DFT results

HSE06 ΔSCF on r²SCAN geometries gives Sn$_\text{Zn}$ in zinc blende ZnS (charge 0, atom: Zn with 4 S at 2.33 to 2.34 Å, 4.1 Å from the defect) (remark: such values missed their lab check, which had only other elements) a Zn 2p core-level binding energy shift from the defect-free crystal of 0.05 eV.

HSE06 ΔSCF on r²SCAN geometries predicts that the Si$_\text{Al}$-Zn$_\text{Al}$ associate in wurtzite AlN (charge 0, atom: Zn with 4 N at 2.00 to 2.08 Å, part of the defect) (remark: such values missed their lab check, which had only other elements) has a Zn 2p core-level binding energy shift relative to substitutional Zn on the Al site in charge state -1 of 0.62 eV.

r²SCAN ΔSCF predicts that a Zn atom (with a share of the trapped electrons; neighbours O at 2.01, 2.14 and 2.19 Å; nearest metal Zn at 2.46 Å; 1.97 Å from the defect) at an O vacancy (charge 0; the missing O was bonded to 4 Zn; nearest metals Zn at 1.7 Å, Zn at 1.8 Å, Zn at 2.0 Å, Zn at 3.1 Å and Zn at 3.3 Å) in a-Ga-Zn-O (cation ratio Ga:Zn = 1:2) (remark: not checked against measurements; a learned potential made the glass) has a Zn 2p BE shift vs. mean Zn BE of the defect-free film of -0.05 eV.

r²SCAN ΔSCF gives the Mg$_\text{In}$-Zn$_\text{In}$ associate in c-In$_2$O$_3$ (charge 0, on the In site with 6 O at 2.13 to 2.23 Å, atom: Zn with 5 O at 1.99 to 2.20 Å, part of the defect) (remark: such values missed their lab check, which had only other elements) a Zn 2p core-level binding energy shift relative to substitutional Zn on the In site in charge state -1 of 0.40 eV, a Zn 2p BE shift due to initial-state effects, relative to the Zn-on-In defect at q = -1 of 0.53 eV and a final-state contribution to the Zn 2p core-level shift relative to Zn on the In site in charge state -1 of -0.13 eV.

HSE06 ΔSCF predicts that a Zn atom (bonded to 4 O at 1.95 to 2.17 Å; 4.5 Å from the defect's centre; 0.9 Å into the amorphous InGaZnO4 from the interface) at an O vacancy with 2 N in place of 2 O beside it (charge +5; spin moment 1 μB; 4.0 Å into the amorphous InGaZnO4 from the interface) in a stack of amorphous InGaZnO$_4$ capped with amorphous SiO$_2$ (model no. 2) (remark: atoms' shifts narrowly missed their lab check; one small model of the interface; the mean of any spin-split line; includes a wider rearrangement of the stack; an unsure alignment; atoms move off their sites; the defect has rebonded away from its first site) has a Zn 2p core-level shift with respect to the mean binding energy in the interior of a-InGaZnO$_4$ without the defect of 1.78 eV.

LAK ΔSCF on r²SCAN geometries gives the nearest metal to an H on metal at an O vacancy holding one H (charge -1; with two electrons trapped on metals) in amorphous mixed oxide of indium, gallium and zinc in the atomic proportions 2:1:2 (remark: not checked against measurements; a learned potential made the glass; without the cell's charged background, about 0.2 eV higher per unit of positive charge; some sites may ionize in a larger cell; most sites are probably less stable than at charge +1) a ΔE$_B$(Zn 2p) relative to the Zn average in the defect-free film (mean of 7 sites where the atom is Zn) of 0.18 eV, a Zn 2p binding energy minus its mean value in the defect-free film (minimum over 7 Zn sites) of -0.11 eV and a Zn 2p BE shift vs. the defect-free film's Zn mean (highest of 7 sites occupied by Zn) of 0.55 eV.

LAK ΔSCF on r²SCAN geometries predicts that a Zn atom (neighbours O at 1.92, 1.93 and 1.94 Å; nearest metal In at 2.83 Å; 2.1 Å from the defect) at an O vacancy (charge +2; the missing O was bonded to 2 In and 2 Zn; nearest metals Zn at 2.1 Å, In at 2.4 Å, Zn at 2.5 Å, In at 2.7 Å and In at 3.2 Å) in amorphous In-Zn oxide (In:Zn = 2:1) (remark: not checked against measurements; a learned potential made the glass; without the cell's charged background, about 0.2 eV higher per unit of positive charge) has a Zn 2p BE shift vs. mean Zn BE of the defect-free film of 0.73 eV.

HSE06 ΔSCF on r²SCAN geometries gives a Zn atom (neighbours O at 1.88, 1.94, 2.03 and 2.12 Å; nearest metal Ga at 2.81 Å; 2.55 Å from the defect) at an O vacancy (charge +2; the missing O was bonded to 1 Ga and 2 Zn; nearest metals Zn at 2.5 Å, Zn at 2.5 Å, Ga at 2.8 Å, Ga at 3.1 Å and Ga at 3.4 Å) in a-Ga-Zn-O (cation ratio Ga:Zn = 1:1) (remark: not checked against measurements; a learned potential made the glass; includes a lasting rearrangement of the glass; without the cell's charged background, about 0.2 eV higher per unit of positive charge) a Zn 2p BE shift vs. mean Zn BE of the defect-free film of 0.44 eV.

r²SCAN ΔSCF gives a Zn atom (neighbours O at 1.94, 2.01 and 2.03 Å; H at 1.62 Å; nearest metal Ga at 2.92 Å; 1.57 Å from the defect) at an O vacancy holding one H (charge +1; as H on metal; the missing O was bonded to 2 Ga and 1 Zn; nearest metals Zn at 1.6 Å, Ga at 1.7 Å, Ga at 3.1 Å, Ga at 3.1 Å and Ga at 3.3 Å) in amorphous mixed oxide of indium, gallium and zinc in the atomic proportions 1:4:1 (remark: not checked against measurements; a learned potential made the glass; without the cell's charged background, about 0.2 eV higher per unit of positive charge) a Zn 2p BE shift vs. mean Zn BE of the defect-free film of 0.21 eV.

r²SCAN ΔSCF gives the nearest metal to an H on metal at interstitial H (charge -1) in amorphous mixed oxide of indium, gallium and zinc in the atomic proportions 5:1:3 (remark: not checked against measurements; a learned potential made the glass; without the cell's charged background, about 0.2 eV higher per unit of positive charge; some sites include a lasting rearrangement of the glass; most sites probably have a lower form) a Zn 2p binding energy minus its mean value in the defect-free film (minimum over 11 Zn sites) of -0.30 eV, a Zn 2p BE shift vs. the defect-free film's Zn mean (highest of 11 sites occupied by Zn) of 0.18 eV, an average Zn 2p binding energy of the 4 sites bonded to 3 O and 1 H minus the average for Zn in the defect-free film of -0.02 eV and an average Zn 2p binding energy of the 7 sites bonded to 4 O and 1 H minus the average for Zn in the defect-free film of -0.05 eV.

r²SCAN ΔSCF predicts that a Zn atom (neighbours O at 1.94, 1.96 and 2.22 Å; H at 1.60 Å; nearest metal In at 2.79 Å; 1.6 Å from the defect) at an O vacancy with one H 2.9 Å away (charge -1; as H on metal; the missing O was bonded to 3 In and 1 Zn; the metals nearest to the vacant site are In at 1.9 Å, In at 2.1 Å, Zn at 2.2 Å, In at 2.2 Å and In at 3.6 Å) in amorphous mixed oxide of indium, gallium and zinc in the atomic proportions 4:1:1 (remark: not checked against measurements; a learned potential made the glass; it may ionize in a larger cell; metals trap two of the electrons, and in HSE06 such forms are almost never as stable as charge +1; without the cell's charged background, about 0.2 eV higher per unit of positive charge) has a Zn 2p BE shift vs. mean Zn BE of the defect-free film of 0.05 eV.

LAK ΔSCF on r²SCAN geometries gives a Zn atom (neighbours O at 1.94, 1.96, 1.99 and 2.01 Å; nearest metal Zn at 3.01 Å) in a-Ga-Zn-O (cation ratio Ga:Zn = 2:1) (defect-free, quenched sample 4) (remark: not checked against measurements; a learned potential made the glass) a Zn 2p BE shift vs. mean Zn BE of the defect-free film of -0.31 eV.